First-principles data

Task: estimate the DFT (PBEsol) result for Si2GeO6 (C2).
Answer: mean Ge–neighbor distance (4 nearest neighbors) 1.741 Å and mean Si–neighbor distance (4 nearest neighbors) 1.628 Å

Task: estimate the AM05+SOC result for clausthalite (lead selenide) (remark: doubtful: it includes the strain energy of another functional's geometry).
Answer: ΔH_f -0.5 eV per atom
As measured, it has a formation enthalpy of -98.5 kJ/mol (298.15 K).

Q: What does DFT (PBEsol) give for Zn2SeTe (P-4m2)?
A: The unit cell dimension a is 4.147 Å and the unit-cell parameter c is 5.840 Å.

Task: estimate the DFT-LDA result for Si on the Ga site in AuGaAl (I-4m2) (+4.5% biaxial strain in the (001) plane, 1/8 doping) (remark: doubtful: it includes the strain energy of another functional's geometry).
Answer: substitution energy E_sub 0.4 eV

Task: estimate the MACE-MPA-0 (machine-learned potential) result for the (010) surface of HfSnO4 (Cmmm) (6.9 Å slab).
Answer: surface formation energy 0.9 J m⁻²

Q: What does DFT (PBE) give for the (100) surface of HfTiO4 (hafnium titanate) (C2/m) (6.1 Å slab)?
A: The theoretical minimum direct band gap is 2.038 eV.

Q: What does HSEsol give for the (100) surface of InGa2As3 (Imm2) (4.1 Å slab)?
A: The theoretical VBM–CBM gap is 2.2 eV.

Q: What does DFT (PBEsol) give for TiNbSi4 (F222)?
A: The unit cell dimension a is 4.778 Å, the cell parameter along the b axis is 8.244 Å, the unit-cell parameter c is 8.584 Å, the crystallographic density D_x is 4.972 g/cm³, the average nearest-neighbor distance ⟨d_NN⟩ is 2.535 Å and the minimum nearest-neighbour distance is 2.519 Å.

Q: What does r2SCAN meta-GGA give for a neutral Sr vacancy in SrCuP (P6_3/mmc) (supercell size: 24 atoms, reference: pure elements)?
A: The formation energy E_f is 3.6 eV.

Task: estimate the r2SCAN meta-GGA result for Mo9B5P (Amm2) (pair arrangement: intermediate).
Answer: DOS near E_F (about ±0.4 eV) 0.559 states/eV per atom and pairwise interaction energy ΔE_int (positive = repulsive) -0.200 eV

Q: What does DFT (PBEsol) give for the (100) surface of Si5C2Ge3 (I-4m2) (5.4 Å slab)?
A: The surface formation energy is 1.3 J m⁻².

Q: What does r2SCAN meta-GGA give for Si on the Al site (site 1 of 3) in InAlPAs (P3m1) (1 out of 9)?
A: The unit cell dimension a is 4.092 Å, the unit-cell parameter c is 20.12 Å, the average nearest-neighbor distance at the 4-coordinate dopant site is 2.413 Å and the relative variation of the volume per atom is 0.217 %.

Task: estimate the DFT-LDA result for a neutral Zn vacancy in MgZnSiO4 (I212121) (28-atom cell, from the pure elements) (remark: doubtful: it includes the strain energy of another functional's geometry).
Answer: formation energy E_f 7.1 eV

Task: estimate the r2SCAN meta-GGA result for the (11-20) surface of InAlP2 (R3m) (6.0 Å slab).
Answer: average nearest-neighbor distance ⟨d_NN⟩ 2.407 Å, slab thickness between the outermost nuclei 4.683 Å and minimum nearest-neighbour distance 2.311 Å

Task: estimate the DFT (PBEsol) result for a neutral Nb vacancy (site 1 of 2) in CrNb3S6 (P6322) (40-atom cell).
Answer: DOS near E_F (about ±0.4 eV) 0.274 states/eV per atom, spin polarisation of the electronic states near the Fermi level 31.08 %, net spin magnetic moment per cell 10.19 μ_B and max. atomic spin moment m_s 2.446 μ_B

Q: What does DFT (PBEsol) give for In2PAs (Pmn21)?
A: The Debye temperature derived from elastic moduli is 258.3 K.